compound & space group & case & functional & remark & average residual resistivity per at.% over crystal directions, dilute limit [μΩ cm per at.%] \\
\hline
ZrAl$_3$ & I4/mmm, No. 139 & ($\mathrm{N_{i}}$ + $\mathrm{Vac_{Al}}$) complex, V_Al(4e) in the D0_23 structure & PBEsol + defect scattering theory & not checked against measurements & 36.8 \\
Al$_3$Ru$_2$ & I4/mmm, No. 139 & O at a vacancy of Ru near Ru on Al's site, replacing one 2a Al atom & RPBE + defect scattering theory & not checked against measurements & 89.8 \\